Calculated properties

Calculations on tetragonal ordered Cs0.5Rb0.5AuS2 in P4/m, tetragonal with r2SCAN (remark: doubtful) yield a mh* (harmonic average over directions) of 0.843 m₀. With PBEsol, we obtain for tetragonal Cs2TeCl4Br2 in I4/mmm, tetragonal an average volume per atom of 33.1 A^3/atom. With HSE06+D3(BJ), we obtain for I substituting for Se (site 2 of 4) in HfZrSn2Se8 in P-3m1 (1 in 24) (remark: doubtful) a theoretical largest Eg near the Fermi energy of 0.667 eV, a net magnetic moment of the simulation cell (spin only) of 0.500 Bohr magnetons and a maximum site-projected spin moment of 0.048 Bohr magnetons. Calculations on Ga substituting for In in Ti5In3 in P63/mcm (1 in 12) with rMS-RPBEl yield a DOS within ~0.4 eV of EF of 1.116 states/eV per atom. Calculations on Cu incorporated on the Pt sublattice (CuPt) in Cu3Au-type Pt3In (sublattice concentration 1/24) with r2SCAN yield a ΔE_sub of 0.12 eV. With evGW0@PBEsol, we obtain for rhombohedral ordered ZnAl1.5Ga0.5Se4 in R-3m, rhombohedral a theoretical bandgap of 1.55 eV. With r2SCAN, we obtain for the (10-10) surface of MnIr3Al2 in P-3m1 (7.3 Å film) a magnetization M of 0.73 μB per atom. Calculations on trigonal Ca2LaSe3 in P-3m1, trigonal with SOGGA yield a DOS within ~0.4 eV of EF of 0.300 states/eV per atom. With HSE06, we obtain for the (11-20) surface of BaLaTe2 in R-3m (7.0 Å film) (remark: doubtful: it includes the strain energy of another functional's geometry) a γ_surf of 0.59 J/m². With r2SCAN+rVV10, we obtain for rhombohedral Ba4N2F in R-3m, rhombohedral a DOS within ~0.4 eV of EF of 0.256 states/eV per atom. With r2SCAN, we obtain for Mg incorporated on the In sublattice (MgIn) in tetragonal PdAu2In in I-4m2, tetragonal (sublattice concentration 1/8) a ΔE_sub of -0.85 eV. With PBEsol, we obtain for monoclinic Ba2CN2Br2 in C2/m, monoclinic a minimum optical phonon frequency ω_min at the Γ point (imaginary modes negative) of 61.02 cm^-1. Calculations on the (110) orthorhombic Rh3Ni surface in Pmmm, orthorhombic (8.6 Å thick film) with r2SCAN yield a DOS within ~0.2 eV of EF of 1.715 states/eV per atom. Calculations on N incorporated on the O sublattice (NO) (site 2 of 2) in rhombohedral ZnCr2SnO6 in R3, rhombohedral (sublattice concentration 1/24) with HSE06 (remark: doubtful: it includes the strain energy of another functional's geometry) yield a ΔE_sub of 4.59 eV. With HSEsol, we obtain for the (001) orthorhombic VMo11 surface in Immm, orthorhombic (6.6 Å thick film) a WF of 4.95 eV. With MS1, we obtain for monoclinic VIr8Ni2 in C2/m, monoclinic (remark: doubtful: it includes the strain energy of another functional's geometry) a formation energy from the elements of -0.15 eV atom⁻¹.